Simulation summary

Calculations on Si at the Σ9 (221)[1-10] symmetric tilt grain boundary in bcc Mo (solute coverage of 1.12 nm⁻²) with DFT (PBEsol) (remark: the same calculation in r2SCAN missed its lab check) yield a min. E_seg, E(most stable segregation site) − E(most stable site in bulk Mo) of -1.24 eV. Calculations on Cl diffusion along the coincidence interface of Mo(110) with Ti-terminated TiN(111) (matched at 14:13 surface cells, rotated by 0.8°, TiN strained by 0.2% and -2.7%) with RPBE (remark: the same calculation in r2SCAN missed its lab check; an idealized interface) yield an E_seg relative to the most stable bulk Mo site (negative = bound) of -1.38 eV.